Simulation summary

| compound | symmetry | case | method | remark | result |
|---|---|---|---|---|---|
| bromine replacing one tantalum atom 3.7 Å below the nitrogen-terminated (10-11) face of ε-phase TaN | - | Br relaxes off the site | rev-vdW-DF2 | this method missed its lab check on pure metals; metastable, as a structure with a displaced host atom lies over 1 eV lower | substitution energy (Br taken from gaseous HBr minus ½ H2, Ta returned to solid Ta) 9.05 eV |
| methylated amorphous SiO2 as a model for SiOCH, with 2.8 Si–CH3 nm⁻² and 1.4 OH nm⁻² | - | reaction [C2H3O2]* + Ru(dmbd)(CO)3 → [C2H3O2]Ru(dmbd)(CO)2* + CO (Ru(dmbd)(CO)3 = tricarbonyl(2,3-dimethylbutadiene)ruthenium) at a full inhibitor layer of acetic acid (bound by AcOH + OH* → C2H3O2* + H2O; 0.7 per nm²), 1.45 nm² cell, gas at 10 Pa | transition-state theory on ωB97M-V//r2SCAN+rVV10 | not checked against measurements; from a constrained structure, not a true saddle; one patch of a glass that a learned potential made; the slab may have a lower form; with estimated vibrations | log10 of the rate constant of the reaction from the adsorbed state in s⁻¹ (250 °C) -5.6 |
| diamond cubic Si | Fd-3m | O migration by the interstitial mechanism, path: the lowest for long-range travel, charge 0 | DD-r2SCAN | - | migration barrier 2.61 eV |
| polar orthorhombic (Pca21) Hf0.5Zr0.5O2 with Y on 12.5% of the cation sites and W on 6.25% of the cation sites | - | stress-free, one quasi-random Hf13Zr13Y4W2O64 cell, single domain, axis 1 the long one and 3 along the polarization as counted from fluorite | LDA | not checked against measurements | piezoelectric constant e33 -1.82 C/m²; piezoelectric constant e31 -1.55 C/m²; piezoelectric constant e32 -1.61 C/m²; piezoelectric constant e15 -0.19 C/m²; piezoelectric constant e24 0.74 C/m² |
| amorphous InGaZnO4 | - | O atom (bonded to 1 In and 2 Zn; 3.26 Å from the defect) at an O vacancy (charge 0; the missing O was bonded to 1 In and 3 Zn; nearest metals Zn at 1.6 Å, Zn at 1.8 Å, In at 1.9 Å, Zn at 2.5 Å and Ga at 3.3 Å) | LAK on r2SCAN geometries | such values missed their lab check; a learned potential made the glass | quadrupole coupling C_Q of ¹⁷O 4.89 MHz |
| In2O3 in the amorphous phase | - | O atom (bonded to 4 In; 2.95 Å from the defect) (the higher in shift of 2 such) at interstitial H (charge -1; as H on metal; nearest metals In at 1.8 Å, In at 1.9 Å, In at 2.8 Å, In at 2.9 Å and In at 3.5 Å) | r²SCAN | not checked against measurements; a learned potential made the glass; usually not the lowest form at this charge; without the cell's charged background, about 0.2 eV higher per unit of positive charge; with the core hole its sign may differ | initial-state O 1s binding-energy shift (relative to its element's mean in the defect-free film) 0.14 eV; initial-state O 1s binding-energy shift (relative to the same atom without the defect) -0.03 eV |
| an N dangling bond (backed by three Al) with O in place of the N near the interface of Al2O3 on Al0.25Ga0.75N(0001) | - | 1.3 Å into the Al0.25Ga0.75N from interface 2, the N face, (000-1), of Al0.25Ga0.75N against Al2O3 | HSE06 | one site in one model; this method missed its lab check | isotropic N-14 hyperfine coupling of the atom with the most spin (charge state +1) 29.7 MHz |
| polar orthorhombic (Pca21) HfO2 with Ce on 6.25% of the cation sites | - | (111) film at +1% biaxial strain, one quasi-random Hf30Ce2O64 cell, single domain, axis 1 the long one and 3 along the polarization as counted from fluorite | r²SCAN | not checked against measurements | piezoelectric constant d33,f of a clamped film (along its normal) -2.21 pm/V |
| the gas-phase reaction [Ga(NEt2)3]2 → 2 Ga(NEt2)3 | - | - | r2SCAN-D4//PBE0-D3(BJ) | not checked against measurements | dissociation enthalpy at 298 K 140.1 kJ/mol |
| α-aluminium oxide | - | N_O–Va_Al pair, charge +4, C1 symmetry, local vibrational mode: the highest of 3, mainly a stretch of O-N | r²SCAN | its lab check passed, but had no case like this | harmonic wavenumber 1598 cm-1; harmonic wavenumber (¹⁵N in place of ¹⁴N at the defect's N) 1564 cm-1; harmonic wavenumber (¹⁸O in place of ¹⁶O at an O 1.20 Å from the defect's N) 1568 cm-1 |
| H-passivated Ge(100)-(2×1), each dimer atom bonded to one H | - | reaction Ge-H* + SiCl4 → Ge-SiCl3* + HCl (ligand exchange on a hydrogen-ended surface), 1.28 nm² cell | transition-state theory on ωB97M-V//r2SCAN+rVV10 | not checked against measurements | log10 of the rate constant of crossing the barrier in s⁻¹ (from the adsorbed state, 300 °C) -4.7; log10 of the rate constant of crossing the barrier in s⁻¹ (from the adsorbed state, 400 °C) -2.0 |
| one Ni atom on free-standing monolayer 1H-MoS2 with one S vacancy in the upper face, at 6% biaxial tension | - | - | rev-vdW-DF2 on r2SCAN+rVV10 geometries | the same calculation in r2SCAN+rVV10 missed its lab check | binding energy (at its deepest site, against the free atom, positive if bound) 4.94 eV; energy relative to the free atom (at the transition state for passing through) -3.70 eV; energy relative to an adatom on the pristine sheet (at its deepest site) -1.25 eV; energy relative to an adatom on the pristine sheet (at the transition state for passing through) -0.02 eV |